TiRuO4, (010) film, about 13 Å thick ({110} on the underlying tetragonal axes), with S for the outermost O by GGA-PBEsol => electron work function 5.21 eV
hexagonal germania by PW91 => calculated lowest direct bandgap 2.912 eV [experiment: band gap 6.6 eV (hexagonal, quartz type)]
zirconium scandium ruthenium phosphide (ZrSc2Ru3P3) (space group Amm2) by rSCAN => calculated VBM–CBM gap 0.00 eV
ferroelectric orthorhombic zirconium dioxide, neutral H_i center, 24-atom host supercell, O-rich regime by GGA-PBEsol => formation energy E_f 2.10 eV
YSc2N3 (space group Immm), (010) surface, 6.9 Å film by GGA-PBEsol => surface energy γ 1.21 J m⁻²
(11-20) AsIn2P surface (space group R3m), 10.6-Å-thick slab by PBEsol+D3 => electron affinity χ 4.04 eV
lanthanum platinum silicide (LaPt3Si) (space group Pmm2), Ge_Si center, 1 out of 6 by r²SCAN => lattice constant a 4.139 angstrom, unit cell dimension b 4.148 angstrom, c-axis lattice parameter 5.489 angstrom, ⟨d⟩ from the doped site to its 5 NNs 2.452 angstrom, relative change in mean atomic volume 0.559 %
intermetallic TaTiRu3Co3 (space group P4mm) by GGA-PBEsol => atomic volume 12.7 Å³ per atom